DFT results

PBEsol predicts that a neutral gold vacancy (V_Au) in tetragonal AlAu₂Mn in P4/mmm (32-atom cell, from the pure elements) (remark: not the ground state) has an energy of formation of 1.05 eV.
HSE06 gives rhombohedral Bi₂CaLi₂Na₂ in R-3m a ΔEf of -0.68 eV per atom.
r2SCAN predicts that orthorhombic PdK₂S₂ in Pbam has a cell volume per atom of 24.4 Å³/atom.
r2SCAN predicts that the (11-20) surface plane of hexagonal PbFrCO₃F in P-6m2 (10.8 Å film) (remark: doubtful: the cells may differ in a second way, such as a distortion that only some of them made, so their differences needn't come from the stated change) has a surface formation energy of 0.18 J/m^2.
PBEsol gives Ti2WRu in P4/mmm (remark: without LO-TO splitting) a maximum zone-center phonon frequency (no LO-TO splitting) of 334 cm⁻¹.
MACE-MPA-0 (machine-learned potential) gives BaZrN2 in P4/nmm a cell volume per atom of 18.8 Å³/atom.
PBEsol+DMFT gives the (001) surface plane of tetragonal Fe₄HfGe₆ in I-42m (8.6 Å film) a maximum PM-phase persistent d-shell moment of 0.870 μ_B, a largest equal-time local magnetic moment of any d shell of 1.963 μ_B and a quasiparticle mass renormalisation of 1.732.
r²SCAN+D3(BJ) gives a 2D sheet of monoclinic In₈Te₂Se₃S₃ in Cm (2 layers) (remark: doubtful) a VBM depth below vacuum of 5.53 eV.
r2SCAN gives the (110) surface plane of triclinic FeN₄ (iron tetranitride) in P-1 (5.3 Å film) a total magnetic moment per atom of 0.54 μ_B/atom.
MS-PBEl predicts that monoclinic In₂AgTe₃I in Cm has a calculated Eg^dir of 0.647 eV.
r2SCAN gives the (100) surface plane of monoclinic Pt₃Co₇ in C2/m (12.8 Å film) a total magnetic moment per atom of 1.51 μ_B/atom.
r2SCAN predicts that tetragonal ZnPt₂TiLa in I-4m2 has a cell length a of 4.066 angstrom, a unit-cell parameter c of 12.00 angstrom, a mass density of 10.75 g/cm3, an average nearest-neighbor distance of 2.720 angstrom and a separation of the closest pair of atoms of 2.603 angstrom.